Simulation summary

## elementary step Ru(CO)<sub>5</sub>* ⟶ Ru(CO)<sub>4</sub>* + CO* on RuAl(100) (Al termination) precovered with 6.2 CO/nm², 1.61 nm² cell
optB88-vdW//rev-vdW-DF2 results
remark: the same calculation in rev-vdW-DF2 missed its lab check on clean surfaces' barriers
activation barrier relative to the adsorbed reactant: 0.17 eV
E<sub>TS</sub>(covered) − E<sub>TS</sub>(clean), both relative to the gas phase: -0.06 eV

## Ti(CH<sub>3</sub>)Cl<sub>3</sub> + CH<sub>3</sub>OH → Ti(CH<sub>3</sub>O)(CH<sub>3</sub>)Cl<sub>2</sub> + HCl (gas-phase protonolysis)
PW6B95-D3(BJ)//ωB97X-D3(BJ) results
remark: the same calculation in ωB97M-V missed its lab check on transition metals' reaction enthalpies
enthalpy of reaction at 298 K: -7.1 kJ mol⁻¹

## gas-phase ligand-exchange reaction CuCl + Ga(CH<sub>3</sub>)<sub>3</sub> → Cu(CH<sub>3</sub>) + Ga(CH<sub>3</sub>)<sub>2</sub>Cl
collision-limit rate theory on PW6B95-D3(BJ)//ωB97X-D3(BJ) results
remark: not checked against measurements; no saddle was found, and the real rate may be far lower; the pair may be trapped as a complex
log10 of an upper bound on the high-pressure-limit rate coefficient in cm³ molecule⁻¹ s⁻¹ at 100 °C: -9.5
log10 of an upper bound on the high-pressure-limit rate coefficient in cm³ molecule⁻¹ s⁻¹ at 200 °C: -9.5
log10 of an upper bound on the high-pressure-limit rate coefficient in cm³ molecule⁻¹ s⁻¹ at 300 °C: -9.4
log10 of an upper bound on the high-pressure-limit rate coefficient in cm³ molecule⁻¹ s⁻¹ at 400 °C: -9.4

## alpha-Al<sub>2</sub>O<sub>3</sub> [No. 167], pair made of substitutional gallium on the aluminum site and a vacant oxygen site (GaAl–VO), in its lowest form at each charge
DFT-r2SCAN results
remark: the supercell may bias an open shell's anisotropy; not checked against measurements
lowest diagonal component of the elastic dipole tensor in its principal axes, for charge state -1 and a Fermi level at the valence band edge (positive if it swells the crystal): 4.1 eV
median eigenvalue of P<sub>ij</sub> for q = -1 and E<sub>F</sub> = E<sub>v</sub> (positive = lattice expansion): 7.1 eV
largest principal value of the elastic dipole tensor in charge state -1 with the Fermi level at the VBM (positive for lattice expansion): 18.1 eV

## uncovered (10-10) surface of hexagonal wurtzite-type ZnO, ordered monolayer of the phosphonic acid C6H6F9O3P (R-PO(OH)2 → RPO3H* + H*, R = 1H,1H,2H,2H-perfluorohexyl, H* on a surface anion), 2.39 molecules per nm², 2 per cell
r²SCAN+rVV10 on rev-vdW-DF2 geometries results
remark: not checked against measurements
monolayer formation energy per molecule from the uncoated substrate and the vapor (negative values favorable): -4.06 eV

## OH- and H-passivated Ge(100)-2×1 (one of each per dimer, OH lining one side of the row and H the other), I atom (bonded to Ge of the surface) of reacted SiH2I2 (split into H3IO2Si (with H2O2 from the slab, with no bond to the surface), H (on Ge) and I (on Ge)), coverage 0.78 per nm²
r²SCAN ΔSCF on r²SCAN+rVV10 geometries results
remark: its lab check passed, but had no case like this; other products may be lower
I 3d5/2 BE (vs. E<sub>vac</sub> of the adsorbate-free surface, one-point calibration to experiment): 624.37 eV

## NiSi<sub>2</sub> [No. 225], gold interstitial (Au<sub>i</sub>)
PBEsol on r²SCAN geometries results
remark: not checked against measurements; it pushes an atom of Si off its site
E<sub>sol</sub>(Au) vs. bulk Au: 3.21 eV

## amorphous HfO<sub>2</sub> with 6.7 OH groups/nm², surface Hf atom (bonded to 7 O, and to F of the adsorbate; 1.6 Å below the adsorbate-free surface's top heavy atom) beside intact adsorbed SiF2, coverage 0.84 per nm²
r²SCAN+rVV10 results
remark: one small patch, and a learned potential made the glass
shortest Hf–O bond length: 2.06 Å
longest Hf–O bond: 2.38 Å
Hf–F bond length to the adsorbate: 2.45 Å